Relaxed structures from a DFT study of In on P's site in InP (F-43m)

They can include metastable forms and reference structures, such as a clean host or a free molecule. Learned potentials proposed many of the starting structures, and made any amorphous part.

A periodic cell (In129P127), relaxed in HSE06:
256
Lattice="-11.8044 11.8044 11.8044 11.8044 -11.8044 11.8044 11.8044 11.8044 -11.8044" pbc="T T T"
In 11.844 8.862 -8.812
In 8.86 11.811 -8.84
P 7.388 7.38 -7.369
P 13.304 7.371 -7.353
P 10.345 10.342 -7.365
In 5.905 5.905 -5.899
In 11.814 5.894 -5.895
In 17.695 5.891 -5.891
In 8.866 8.859 -5.898
In 5.899 11.8 -5.899
In 8.839 14.754 -5.903
P 7.38 4.428 -4.426
P 4.426 7.378 -4.426
P 10.339 7.378 -4.426
P 7.38 10.328 -4.427
P 4.426 13.28 -4.426
In 5.899 2.955 -2.954
In 8.866 5.897 -2.955
In 14.766 5.891 -2.962
In 5.906 8.85 -2.954
In 11.814 8.861 -2.958
In 2.953 11.8 -2.954
In 8.853 11.807 -2.954
In 5.898 14.76 -2.954
In 2.953 17.71 -2.947
P 7.369 1.478 -1.478
P 4.425 4.432 -1.481
P 10.345 4.414 -1.487
P 16.23 4.41 -1.482
P 7.388 7.376 -1.484
P 13.304 7.384 -1.5
P 4.427 10.323 -1.481
P 10.337 10.337 -1.485
P 1.483 13.277 -1.478
P 7.374 13.283 -1.483
P 4.426 16.232 -1.473
P 1.484 19.184 -1.464
In 0.013 0.006 0.007
In 5.898 0.002 0
In 17.709 -0.007 0.014
In 2.95 2.95 -0.014
In 8.86 2.944 -0.013
In 14.759 2.925 -0.012
In 20.656 2.943 -0.001
In 5.91 5.904 -0.01
In 11.844 5.893 -0.041
In 17.698 5.894 -0.01
In 2.942 8.851 -0.01
In 8.863 8.857 -0.015
In 5.902 11.805 -0.014
In 8.839 14.749 0.007
In 2.953 14.753 0
In 0.015 17.703 0.011
In 5.898 17.701 0.013
P 10.39 7.389 1.413
P 1.487 -1.463 1.492
P 7.367 -1.467 1.485
P 13.271 -1.466 1.499
P 19.194 -1.475 1.494
P -1.473 1.475 1.479
P 4.425 1.483 1.468
P 10.331 1.475 1.473
P 16.23 1.468 1.483
P 1.467 4.417 1.453
P 7.39 4.426 1.457
P 13.291 4.414 1.459
P 19.172 4.418 1.467
P 4.426 7.378 1.46
P 1.462 10.329 1.457
P 7.385 10.338 1.453
P 4.426 13.272 1.468
P 10.325 13.28 1.479
P 1.484 16.223 1.485
P 7.365 16.218 1.492
P -1.414 19.17 1.538
In 11.817 2.944 2.944
In 5.905 2.958 2.937
In 2.952 5.887 2.92
In 8.945 5.887 2.859
In 14.759 5.897 2.938
In -0.093 8.868 2.859
In 5.9 8.868 2.92
In 11.819 8.857 2.941
In 2.947 11.797 2.937
In 17.714 -2.953 2.962
In 5.894 -2.944 2.961
In 11.793 -2.948 2.967
In 2.954 0.026 2.964
In 8.851 0.007 2.953
In 14.754 0.001 2.966
In 17.703 2.949 2.951
In -0.002 2.958 2.95
In 8.854 11.797 2.95
In 0.001 14.748 2.952
In 5.897 14.73 2.964
In -2.941 17.703 2.967
In 2.958 17.699 2.961
P 1.32 7.316 4.272
P 7.532 7.44 4.271
P 13.268 -4.429 4.436
P 4.425 -1.459 4.434
P 10.319 -1.467 4.436
P 16.23 -1.481 4.432
P 1.49 1.516 4.442
P 7.38 1.492 4.424
P 13.282 1.478 4.435
P 19.174 1.473 4.43
P -1.499 4.417 4.419
P 10.347 4.426 4.413
P 16.23 4.428 4.424
P 4.456 4.459 4.417
P 13.288 7.375 4.416
P -1.495 10.329 4.413
P 4.396 10.296 4.417
P 10.351 10.338 4.419
P 7.361 13.239 4.442
P -4.431 13.277 4.435
P 1.472 13.263 4.424
P -1.467 16.223 4.436
P 4.426 16.214 4.434
P 7.352 -4.421 4.452
In 6.104 5.977 5.703
In 2.749 8.778 5.703
In 11.79 -5.908 5.906
In 14.751 -2.955 5.905
In 2.961 -2.94 5.913
In 8.843 -2.944 5.91
In 0.012 0.026 5.906
In 5.902 0.021 5.902
In 11.804 0.001 5.905
In 2.969 3.006 5.921
In 8.868 2.957 5.899
In 14.758 2.955 5.905
In -0.032 5.888 5.904
In 11.814 5.904 5.894
In -2.962 8.851 5.894
In 8.884 8.867 5.904
In 5.882 11.749 5.92
In -5.906 11.8 5.905
In -0.016 11.798 5.899
In 2.95 14.734 5.902
In 8.84 14.729 5.906
In -2.952 14.754 5.905
P 7.388 4.457 7.349
P 1.463 10.298 7.349
P 13.276 -7.377 7.378
P 4.426 -4.427 7.378
P 10.317 -4.427 7.378
P 1.482 -1.459 7.378
P 7.37 -1.459 7.378
P 13.277 -1.477 7.379
P -1.483 1.484 7.378
P 4.426 1.499 7.378
P 10.336 1.482 7.379
P -4.433 4.432 7.377
P 13.285 4.432 7.379
P 1.467 4.461 7.407
P -7.378 7.378 7.378
P -1.492 7.378 7.378
In 4.425 7.377 7.374
P 10.344 7.377 7.378
P -4.433 10.323 7.379
P 7.385 10.294 7.407
P -7.379 13.28 7.378
P -1.484 13.273 7.379
P 4.426 13.256 7.378
P 10.335 13.271 7.378
P 1.482 16.214 7.378
P 7.37 16.214 7.377
In 8.843 -5.91 8.846
In 5.891 -2.94 8.843
In 11.79 -2.946 8.85
In 8.84 0.025 8.849
In 5.884 3.005 8.835
In 2.968 11.75 8.835
In 0.012 14.73 8.849
In 14.75 -5.899 8.851
In 2.95 0.021 8.854
In 11.818 2.95 8.854
In -0.014 2.959 8.856
In -2.962 5.904 8.861
In 8.885 5.886 8.852
In -5.906 8.85 8.858
In -0.033 8.869 8.852
In 11.814 8.851 8.861
In -8.851 11.8 8.851
In -2.966 11.806 8.854
In 8.865 11.796 8.856
In 5.902 14.734 8.854
In 2.751 5.979 9.057
In 6.1 8.776 9.056
P 10.319 -7.386 10.32
P 7.352 -4.433 10.304
P 13.268 -4.425 10.32
P 4.426 -1.459 10.322
P 10.312 -1.463 10.317
P 1.472 1.492 10.332
P 7.362 1.515 10.314
P -1.494 4.426 10.342
P 10.351 4.417 10.337
P 4.398 4.459 10.339
P -4.436 7.375 10.34
P -7.379 10.328 10.332
P -1.5 10.338 10.337
P 4.454 10.296 10.339
P 10.346 10.329 10.342
P 1.49 13.24 10.314
P 7.379 13.263 10.331
P 7.532 7.314 10.484
P 1.319 7.441 10.484
In 11.793 -5.906 11.789
In 2.958 -2.944 11.795
In 8.812 -2.942 11.764
In 0.001 0.008 11.803
In 5.897 0.025 11.792
In 11.796 0.006 11.791
In 2.947 2.958 11.819
In 8.854 2.958 11.806
In 5.9 5.887 11.837
In -8.85 8.859 11.818
In -2.968 8.857 11.815
In 2.952 8.868 11.837
In -0.002 11.798 11.806
In -0.093 5.887 11.897
In 8.945 8.868 11.897
P 10.266 -4.439 13.218
P 4.426 -4.427 13.269
P 1.484 -1.467 13.271
P 7.365 -1.463 13.264
P 4.426 1.483 13.288
P 10.325 1.475 13.277
P 1.462 4.426 13.298
P 7.385 4.417 13.304
P -7.378 7.378 13.291
P -1.538 7.389 13.342
P 4.426 7.378 13.296
In 8.837 -5.906 14.745
In 5.898 -2.946 14.742
In 8.839 0.006 14.748
In 2.953 0.002 14.756
In -0.008 2.944 14.769
In 5.902 2.949 14.77
In -2.992 5.893 14.796
In 2.942 5.904 14.766
P 7.368 -4.425 16.22
P 4.426 -1.477 16.228
P 1.483 1.478 16.234
P -1.493 4.413 16.243
P 4.426 4.432 16.237
In 5.899 -5.899 17.703
In 2.953 -2.955 17.703
In 0.013 0.001 17.706
In 2.953 2.955 17.71
P 1.48 -1.481 19.182
In -0.001 2.948 20.655
P 1.478 1.472 22.125

A periodic cell (In129P127, net moment 2 μB), relaxed in HSE06:
256
Lattice="-11.8044 11.8044 11.8044 11.8044 -11.8044 11.8044 11.8044 11.8044 -11.8044" pbc="T T T"
In 11.802 11.802 -11.801
P 13.277 7.375 -7.376
P 10.28 10.28 -7.385
P 7.375 13.277 -7.376
In 11.8 5.9 -5.902
In 8.822 8.822 -5.898
In 14.748 8.849 -5.896
In 11.729 11.729 -5.884
In 5.9 11.801 -5.902
In 8.85 14.748 -5.897
P 7.375 4.425 -4.423
P 4.424 7.376 -4.423
P 10.322 7.371 -4.425
P 7.371 10.323 -4.425
P 13.268 10.314 -4.416
P 10.314 13.269 -4.416
In 17.703 2.952 -2.952
In 14.758 5.901 -2.952
In 5.901 14.759 -2.952
In 2.951 17.703 -2.952
In 5.906 2.947 -2.948
In 2.947 5.906 -2.949
In 8.85 5.9 -2.949
In 11.798 8.841 -2.942
In 5.899 8.851 -2.949
In 8.841 11.799 -2.943
P 1.474 1.474 -1.473
P 7.381 1.471 -1.473
P 13.28 1.477 -1.474
P 19.176 1.48 -1.473
P 4.426 4.427 -1.477
P 10.347 4.432 -1.489
P 16.23 4.427 -1.474
P 1.471 7.382 -1.473
P 7.378 7.379 -1.473
P 13.285 7.373 -1.473
P 4.431 10.349 -1.491
P 10.327 10.327 -1.473
P 1.476 13.281 -1.475
P 7.373 13.286 -1.474
P 4.426 16.231 -1.475
P 1.479 19.176 -1.474
In 17.704 0.011 0.012
In 8.886 2.947 -0.025
In 2.952 2.953 -0.006
In 14.755 2.952 0.002
In 20.649 2.951 0.001
In 5.899 5.9 -0.005
In 11.812 5.902 0.001
In 14.757 8.842 0.012
In 2.946 8.889 -0.027
In 8.855 8.855 0.004
In 5.902 11.814 0.001
In 11.801 11.802 0.005
In 2.951 14.756 0.001
In 8.843 14.758 0.01
In 0.01 17.704 0.011
In 2.95 20.648 0.001
P 4.409 1.426 1.442
P 1.429 4.411 1.444
P 7.422 4.442 1.446
P 4.443 7.426 1.443
P 19.175 -1.477 1.476
P 10.333 1.471 1.477
P 16.228 1.482 1.484
P 22.119 1.469 1.47
P 13.281 4.425 1.479
P 10.341 7.384 1.47
P 16.233 7.371 1.484
P 1.47 10.335 1.476
P 7.384 10.344 1.47
P 4.425 13.282 1.479
P 1.481 16.228 1.484
P 7.371 16.233 1.483
P 1.468 22.118 1.469
In 6.043 2.802 2.81
In 2.807 6.049 2.81
In 5.903 -2.954 2.953
In 2.933 -0.024 2.96
In 8.882 -0.029 2.952
In 14.754 -0.003 2.951
In 20.648 -0.006 2.952
In -0.022 2.934 2.961
In 11.806 2.95 2.953
In 17.706 2.953 2.957
In -2.954 5.904 2.953
In 8.874 5.919 2.962
In 14.755 5.9 2.956
In -0.029 8.883 2.952
In 5.919 8.876 2.961
In 11.813 8.859 2.952
In 2.949 11.807 2.953
In 8.859 11.814 2.951
In -0.004 14.755 2.951
In 5.9 14.755 2.956
In 2.953 17.706 2.956
In -0.007 20.647 2.952
P 7.38 -4.428 4.427
P 4.423 -1.484 4.429
P 10.347 -1.494 4.434
P 16.229 -1.478 4.426
P 1.36 1.36 4.414
P 13.28 1.473 4.427
P -1.484 4.424 4.429
P 10.336 4.43 4.429
P 16.23 4.427 4.429
P -4.428 7.38 4.427
P 1.438 7.416 4.45
P 13.282 7.38 4.428
P 7.492 7.493 4.416
P -1.494 10.347 4.434
P 4.429 10.337 4.429
P 10.377 10.378 4.419
P 1.472 13.281 4.427
P 7.38 13.283 4.428
P -1.479 16.23 4.426
P 4.426 16.231 4.429
P 7.415 1.437 4.45
In 4.427 4.427 4.486
In 5.9 -5.901 5.9
In 11.805 -5.903 5.903
In 8.851 -2.953 5.905
In 14.755 -2.952 5.903
In 5.88 -0.005 5.916
In 11.805 0.002 5.905
In 2.802 2.795 5.912
In 8.855 2.974 5.916
In 14.754 2.952 5.9
In -5.901 5.901 5.9
In -0.003 5.88 5.915
In 11.807 5.91 5.908
In 6.05 6.057 5.913
In -2.953 8.852 5.905
In 2.972 8.858 5.916
In 8.928 8.929 5.921
In -5.903 11.805 5.903
In 0.001 11.807 5.905
In 5.909 11.808 5.908
In -2.953 14.756 5.903
In 2.952 14.754 5.9
P 13.281 -7.376 7.381
P 4.427 -4.427 7.378
P 10.329 -4.428 7.378
P 7.377 -1.477 7.378
P 13.28 -1.475 7.378
P 4.399 1.441 7.405
P 10.328 1.477 7.377
P 16.232 1.481 7.372
P -4.427 4.428 7.377
P 1.446 4.397 7.401
P 13.279 4.425 7.377
P 7.408 4.457 7.402
P -1.476 7.376 7.377
P 4.454 7.413 7.406
P 10.343 7.389 7.389
P 16.229 7.372 7.372
P -4.428 10.329 7.378
P 1.476 10.331 7.378
P 7.388 10.344 7.389
P -7.376 13.281 7.381
P -1.476 13.281 7.378
P 4.425 13.28 7.378
P 1.48 16.233 7.373
P 7.372 16.229 7.373
In 8.842 -5.901 8.844
In 14.753 0.011 8.843
In 5.89 2.964 8.827
In 2.963 5.89 8.827
In -5.901 8.842 8.843
In 0.01 14.754 8.844
In 11.806 -8.851 8.855
In 5.903 -2.953 8.855
In 11.8 -2.948 8.852
In 2.944 -0.03 8.881
In 8.849 0.004 8.851
In -0.028 2.945 8.879
In 11.805 2.95 8.854
In -2.952 5.903 8.854
In 8.881 5.908 8.88
In 0.003 8.85 8.851
In 5.908 8.884 8.882
In 11.816 8.859 8.862
In -8.852 11.806 8.855
In -2.948 11.801 8.852
In 2.95 11.806 8.855
In 8.859 11.817 8.862
P 10.309 -7.383 10.314
P 7.377 -4.428 10.33
P 4.43 -1.496 10.346
P 10.325 -1.473 10.328
P 1.469 1.469 10.334
P 7.368 1.484 10.313
P -1.494 4.43 10.345
P 4.426 4.427 10.323
P 10.347 4.423 10.345
P -4.428 7.377 10.329
P 1.484 7.369 10.313
P 7.384 7.385 10.334
P -7.383 10.308 10.313
P -1.473 10.326 10.328
P 4.422 10.349 10.347
P 10.33 10.331 10.331
In 5.901 -5.903 11.806
In 11.77 -5.898 11.778
In 8.848 -2.947 11.803
In 5.903 0.005 11.796
In 11.799 0.005 11.803
In 8.847 2.95 11.796
In 2.95 2.95 11.796
In -5.903 5.901 11.806
In 0.005 5.903 11.796
In 5.903 5.903 11.796
In -2.947 8.848 11.803
In 2.949 8.848 11.796
In 8.855 8.856 11.81
In -5.898 11.768 11.777
In 0.004 11.8 11.803
P 7.376 -7.376 13.283
P 10.323 -4.422 13.281
P 1.481 -1.474 13.28
P 7.374 -1.47 13.278
P -1.474 1.482 13.28
P 4.428 1.478 13.273
P 10.323 1.479 13.278
P 1.478 4.428 13.273
P 7.374 4.425 13.273
P -7.377 7.376 13.283
P -1.471 7.374 13.278
P 4.424 7.375 13.273
P 10.326 7.371 13.28
P -4.422 10.323 13.281
P 1.478 10.324 13.278
In 5.902 -2.948 14.755
In 2.956 0.004 14.752
In 8.842 0.011 14.753
In 0.004 2.957 14.752
In 5.899 2.953 14.75
In -2.948 5.902 14.755
In 2.953 5.9 14.75
In 8.848 5.896 14.752
In 0.011 8.842 14.753
In 5.896 8.849 14.752
P 4.427 -1.473 16.231
P 1.494 1.495 16.225
P 7.371 1.482 16.233
P -1.473 4.428 16.231
P 4.426 4.427 16.228
P 1.482 7.371 16.233
P 7.358 7.359 16.225
In 2.952 -2.948 17.706
In 0.031 0.031 17.71
In -2.948 2.953 17.707
In 2.959 2.96 17.71
In 5.893 5.894 17.71
P 1.481 -1.47 19.184
P -1.47 1.482 19.184

A periodic cell (In129P127, charge -1, net moment 1 μB), relaxed in HSE06:
256
Lattice="-11.8044 11.8044 11.8044 11.8044 -11.8044 11.8044 11.8044 11.8044 -11.8044" pbc="T T T"
In 11.828 8.854 -8.829
In 8.854 11.809 -8.847
P 13.295 7.373 -7.362
P 10.33 10.326 -7.375
P 7.373 13.282 -7.375
In 11.806 5.898 -5.898
In 17.702 5.898 -5.899
In 8.851 8.849 -5.905
In 11.801 11.803 -5.902
P 7.369 4.435 -4.425
P 10.328 7.376 -4.426
P 16.229 7.375 -4.426
P 7.361 10.313 -4.432
P 10.289 13.241 -4.432
In 14.756 5.896 -2.953
In 11.804 8.853 -2.953
In 2.952 11.804 -2.951
In 8.829 11.781 -2.951
In 5.904 14.757 -2.955
In 5.903 2.951 -2.949
In 2.957 5.909 -2.948
In 8.853 5.901 -2.949
In 5.894 8.847 -2.948
P 1.481 1.48 -1.477
P 19.189 1.485 -1.465
P 4.429 4.428 -1.474
P 10.331 4.424 -1.477
P 16.229 4.421 -1.477
P 1.476 7.379 -1.474
P 7.375 7.375 -1.474
P 13.285 7.378 -1.482
P 4.425 10.328 -1.474
P 10.324 10.323 -1.477
P 7.374 13.278 -1.478
P 4.431 16.247 -1.491
In 0.01 0.006 0.006
In 17.701 0.018 0.018
In 8.854 2.95 0
In 14.752 2.942 -0.005
In 2.951 2.953 -0.001
In 5.9 5.904 0.007
In 11.813 5.899 -0.01
In 17.701 5.898 -0.003
In 2.944 8.859 0.006
In 8.85 8.853 -0.001
In 5.901 11.807 -0.002
In 11.798 11.794 0.006
In 2.95 14.78 -0.024
In 8.846 14.754 0.004
In 0.001 17.707 0.003
In 2.95 20.656 -0.001
P 4.431 13.319 1.437
P 1.481 -1.477 1.479
P 19.189 -1.465 1.485
P -1.474 1.478 1.478
P 4.423 1.459 1.459
P 10.332 1.472 1.472
P 16.228 1.493 1.493
P 1.473 4.424 1.47
P 7.379 4.425 1.477
P 13.28 4.424 1.473
P 4.423 7.381 1.477
P 10.345 7.381 1.459
P 1.462 10.342 1.464
P 7.38 10.331 1.47
P 13.281 10.323 1.479
P 10.325 13.278 1.478
P 1.478 16.234 1.474
P -1.437 19.177 1.515
In 8.854 0 2.949
In 14.752 -0.004 2.941
In 5.895 2.93 2.93
In 11.804 2.95 2.949
In 8.874 5.909 2.93
In -0.056 8.86 2.899
In 2.944 11.86 2.899
In -0.005 14.762 2.949
In 5.903 -2.949 2.951
In 2.951 -0.001 2.953
In -0.002 2.954 2.954
In 17.704 2.961 2.961
In 2.929 5.92 2.951
In 14.753 5.901 2.951
In 5.884 8.875 2.951
In 11.805 8.853 2.953
In 8.85 11.806 2.954
In 5.903 14.757 2.95
In -2.951 17.705 2.952
In 2.955 17.704 2.953
P 1.392 7.39 4.349
P 4.414 10.411 4.349
P 7.369 -4.425 4.435
P 4.429 -1.473 4.428
P 10.331 -1.477 4.424
P 16.229 -1.476 4.421
P 1.473 1.47 4.424
P 7.379 1.477 4.425
P 13.28 1.473 4.424
P -1.48 4.427 4.426
P 4.402 4.394 4.394
P 10.327 4.425 4.425
P 16.229 4.435 4.435
P -4.423 7.379 4.429
P 7.411 7.402 4.393
P 13.277 7.375 4.428
P -1.485 10.339 4.419
P 10.334 10.331 4.424
P -4.43 13.282 4.431
P 1.464 13.289 4.419
P 7.377 13.284 4.426
P -1.479 16.234 4.431
P 4.425 16.227 4.429
In 6.018 5.787 5.786
In 2.91 8.894 5.757
In 11.806 -5.898 5.898
In 17.703 -5.899 5.897
In 14.756 -2.952 5.896
In 2.957 -2.948 5.909
In 8.853 -2.949 5.901
In 5.9 0.007 5.904
In 11.813 -0.009 5.899
In 17.701 -0.002 5.898
In 8.873 2.93 5.908
In -2.953 2.951 5.9
In 2.929 2.952 5.92
In 14.753 2.951 5.901
In -5.898 5.906 5.905
In 0.01 5.902 5.902
In 11.797 5.904 5.904
In 14.752 8.846 5.909
In -2.941 8.854 5.902
In 8.852 8.875 5.92
In -5.898 11.802 5.907
In -0.019 11.822 5.907
In 5.902 11.793 5.902
In 2.95 14.745 5.902
In -2.961 14.765 5.904
P 1.457 10.347 7.341
P 13.295 -7.362 7.373
P 10.328 -4.426 7.376
P 16.229 -4.425 7.375
P 1.476 -1.474 7.379
P 7.375 -1.473 7.374
P 13.285 -1.481 7.378
P 4.423 1.477 7.381
P 10.345 1.459 7.381
P 16.23 1.476 7.376
P 1.393 4.35 7.39
P -4.423 4.429 7.378
P 7.41 4.394 7.401
P 13.277 4.428 7.375
P -7.375 7.379 7.379
P -1.47 7.377 7.377
In 4.39 7.414 7.414
P 10.327 7.381 7.381
P -4.421 10.328 7.379
P 13.278 10.328 7.379
P 7.454 10.411 7.39
P -7.377 13.28 7.378
P -1.494 13.298 7.38
P 4.427 13.274 7.377
P 1.476 16.225 7.379
P 7.375 16.227 7.378
In 8.851 -5.905 8.849
In 5.894 -2.948 8.846
In 14.752 5.909 8.846
In 0.036 8.841 8.841
In 2.962 11.767 8.841
In 11.828 -8.829 8.853
In 11.804 -2.953 8.853
In 2.944 0.006 8.859
In 8.85 -0.001 8.853
In -0.056 2.9 8.86
In 5.884 2.952 8.875
In 11.805 2.953 8.853
In 2.91 5.759 8.894
In -2.941 5.902 8.854
In 8.852 5.92 8.875
In -5.897 8.852 8.852
In 6.047 8.894 8.894
In 11.798 8.859 8.859
In -2.942 11.8 8.856
In 8.905 11.86 8.86
In 0.004 14.746 8.856
In 5.902 14.745 8.854
P 10.33 -7.375 10.326
P 7.361 -4.432 10.313
P 4.425 -1.474 10.328
P 10.324 -1.477 10.322
P 1.462 1.464 10.342
P 7.38 1.47 10.331
P 13.281 1.48 10.322
P -1.485 4.419 10.339
P 10.334 4.424 10.331
P 1.456 7.341 10.347
P -4.421 7.379 10.328
P 13.278 7.379 10.328
P -7.379 10.323 10.323
P -1.462 10.319 10.319
P 4.463 10.346 10.346
P 10.34 10.342 10.342
P -4.425 13.277 10.328
P 1.485 13.266 10.319
P 4.414 4.35 10.411
P 7.455 7.39 10.411
In 8.854 -8.846 11.809
In 11.801 -5.902 11.803
In 2.952 -2.951 11.804
In 8.829 -2.951 11.78
In 5.901 -0.001 11.807
In 11.797 0.006 11.794
In 8.85 2.954 11.805
In -5.899 5.907 11.802
In -0.019 5.907 11.823
In 5.901 5.902 11.793
In 2.962 8.841 11.767
In -2.942 8.857 11.8
In -5.9 11.795 11.795
In 0.006 11.798 11.798
In 2.944 2.9 11.859
In 8.905 8.86 11.86
P 10.289 -4.432 13.241
P 7.373 -7.375 13.282
P 4.426 -4.428 13.28
P 7.374 -1.478 13.278
P 4.431 1.437 13.319
P 10.325 1.478 13.278
P -4.43 4.431 13.282
P 1.464 4.419 13.289
P 7.377 4.427 13.284
P -7.377 7.378 13.28
P -1.494 7.38 13.298
P 4.426 7.377 13.274
P -4.425 10.328 13.277
P 1.485 10.319 13.266
In 2.95 5.902 14.745
In 0.004 8.857 14.746
In 5.902 8.854 14.745
In 8.851 -5.904 14.755
In 5.904 -2.955 14.757
In 2.95 -0.024 14.779
In 8.846 0.005 14.754
In -0.005 2.95 14.762
In 5.903 2.951 14.756
In -2.962 5.905 14.765
P 4.431 -1.491 16.247
P 1.478 1.474 16.234
P -1.479 4.431 16.234
P 4.425 4.429 16.227
P 1.476 7.379 16.225
P 7.375 7.379 16.227
In 0.001 0.003 17.707
In -2.951 2.952 17.705
In 2.955 2.953 17.704
P -1.437 1.515 19.177
In 2.95 0 20.656
